Calculated properties

We ran RPBE on YAlO3 in I4/mcm (at 16 GPa) and found that its theoretical smallest direct gap is 3.765 eV.
When TiTaSi2 (titanium tantalum silicide) in #25 is calculated with MACE-MPA-0 (machine-learned potential), the lowest optical phonon at the zone centre (negative if imaginary) is 44.77 cm⁻¹.
We ran rev-vdW-DF2 on Cr2OTeCl2 in #25 (lattice fixed to that of Cr2OTeBr2) and found that its mean distance to the nearest neighbour is 2.259 Å and its mean distance from the Cl site to its 2 nearest neighbours is 2.361 Å.
We ran r²SCAN on Nb3CN2 in #164 and found that its density of states within about 0.2 eV of the Fermi level is 0.424 states/eV per atom.
When Ti4V2CN in #164 is calculated with r2SCAN+rVV10, the theoretical band gap is 0.0 eV.
When Ti2PdPtSi4 (titanium palladium platinum silicide) in #6 is calculated with MACE-MPA-0 (machine-learned potential) (remark: doubtful: it relaxed to a cell whose proportions differ from the given one's by over 8%), the shear modulus (Hill average) is 38.27 GPa, the Young's modulus (Hill average) is 102.8 GPa, the Poisson's ratio (Hill average) is 0.343, the longitudinal speed of sound in a polycrystal is 4.879 km/s, the transverse speed of sound in a polycrystal is 2.384 km/s and the elastic Debye temperature is 318.4 K.
We ran r²SCAN on Ga2Al2SiO8 in Cm (-0.75% biaxial strain in the (001) plane) and found that its volume is 10 Å³ per atom.
We ran GGA-PBE on intermetallic CaMg4Fe in #51 and found that its largest spin moment on one atom is 2.340 μB.
When Mn2PbP2 (manganese lead phosphide) in #194 is calculated with rev-vdW-DF2, the density is 7.668 g/cm³, the mean distance to the nearest neighbour is 2.387 Å, the lattice constant a is 3.193 Å, the lattice constant c is 18.59 Å and the mean distance from the Pb site to its 6 nearest neighbours is 2.887 Å.
We ran PET-OMat-S (machine-learned potential) on ordered ZrSi0.75Ge0.25 in #10 and found that its volume is 19 Å³ per atom.
When BaVO2S in #25 (+2.25% uniaxial deformation along [010]) is calculated with GGA-PBE, the density of states within about 0.2 eV of the Fermi level is 0.442 states/eV per atom, the spin polarisation near the Fermi level is 88.92 %, the largest spin moment on one atom is 0.915 μB and the uniaxial stress, positive in tension is 1.134 GPa.
We ran GGA-PBEsol on D03 Fe3Al and found that its magnetic moment is 1.4 μB per atom. As measured, it has a saturation moment per atom of 1.3 μB.
We ran r2SCAN+rVV10 on WSSe in #160 (remark: doubtful: it includes the strain energy of another functional's geometry) and found that its formation energy is -0.8 eV per atom.
When Mg2Sn2As3 (magnesium tin arsenide) in #160 is calculated with r²SCAN, the density of states within about 0.2 eV of the Fermi level is 0.254 states/eV per atom.
We ran PET-OMat-S (machine-learned potential) on V2CoNiSi2 (vanadium cobalt nickel silicide) in #160 and found that its shear modulus (Hill average) is 93.34 GPa, its Young's modulus (Hill average) is 238.7 GPa, its elastic constant C11 is 308.5 GPa, its elastic constant C12 is 119.5 GPa, its elastic constant C13 is 112.7 GPa and its elastic constant C33 is 310.9 GPa.
We ran r²SCAN on FeCo2Pd in P4mm and found that its density of states within about 0.2 eV of the Fermi level is 0.755 states/eV per atom, its mean Fermi velocity is 3.517 10⁵ m/s, its spin polarisation near the Fermi level is -67.35 % and its largest spin moment on one atom is 3.281 μB.